Computed values

Q: What does HSE06 on r²SCAN geometries give for a Ga atom (bonded to 4 O; to 5 O without the defect; 2.30 Å from the defect) at an O vacancy holding one H (charge +1; as H on metal; the missing O was bonded to 3 Ga; nearest metals Ga at 1.9 Å, Ga at 2.1 Å, Ga at 2.3 Å, In at 3.0 Å and Ga at 3.4 Å) in amorphous ternary oxide containing indium and gallium in a mole ratio of 1 to 5 (remark: such values missed their lab check; a learned potential made the glass)?
A: The ⁷¹Ga C_Q is 23.5 MHz.

Task: estimate the HSE06 on r²SCAN geometries result for a Ga atom (bonded to 5 O at 1.83 to 2.11 Å) in amorphous form of Ga2O3 (defect-free quenched configuration #2) (remark: such values missed their lab check; a learned potential made the glass).
Answer: ⁷¹Ga C_Q 13.8 MHz

Task: estimate the DFT-r2SCAN result for a Ga atom (bonded to 4 O at 1.79 to 1.91 Å) (the higher in coupling of 2 such) in amorphous indium gallium zinc oxide with an atomic ratio of In:Ga:Zn = 1:2:1 (defect-free quenched configuration #4) (remark: such values missed their lab check; a learned potential made the glass; the sign means little, as η is near 1).
Answer: ⁷¹Ga C_Q 15.2 MHz and asymmetry ηQ of the quadrupole coupling tensor 0.93

Q: What does LAK on r²SCAN geometries give for a Ga atom (bonded to 4 O; 3.95 Å from the defect) at an O vacancy holding two H (charge +2; as one H on metal and a hydroxyl; the missing O was bonded to 1 In and 3 Zn; nearest metals Zn at 1.7 Å, Zn at 2.2 Å, Zn at 2.2 Å, In at 2.5 Å and Zn at 3.0 Å) in amorphous indium gallium zinc oxide with an atomic ratio of In:Ga:Zn = 2:1:3 (remark: such values missed their lab check; a learned potential made the glass)?
A: The ⁷¹Ga C_Q is 19.9 MHz.